{"formula": "Cu2CoCl4", "sg": "I-42m", "xc": "HSE03", "calculated band-gap energy [eV]": 2.7}
{"formula": "Mg2LaTaO6", "sg": "R-3", "case": "under 10 GPa pressure", "xc": "AM05", "calculated band-gap energy [eV]": 4.4}
{"formula": "Cs3RbOI2", "sg": "Immm", "case": "-1% biaxial strain parallel to (001)", "xc": "DFT (LDA)", "calculated band-gap energy [eV]": 0.7}
{"formula": "ordered W0.5Mo0.5Se1.5Te0.5", "sg": "P-3m1", "xc": "DFT-HSE06", "calculated band-gap energy [eV]": 1.2}
{"formula": "Li3MoO3F3", "sg": "R3", "xc": "DFT-HSE06", "calculated band-gap energy [eV]": 5.7}
{"formula": "Ag8In3Au", "sg": "R3m", "xc": "DFT-HSE06", "calculated band-gap energy [eV]": 0.0}
{"formula": "CaAs", "sg": "P-62m", "case": "+0.5% uniaxial strain along [0001]", "xc": "DFT-HSE06", "calculated band-gap energy [eV]": 0.4}
{"formula": "SnSeTe", "sg": "C2/m", "case": "+1% biaxial strain parallel to (100)", "xc": "DFT-HSE06", "calculated band-gap energy [eV]": 0.0}